DFT results

crystal	symmetry	case	theory	E_vac − E_F [eV]
BaCu8P4(100) surface	P-1	film thickness 5.0 Å	DFT-r2SCAN	4.70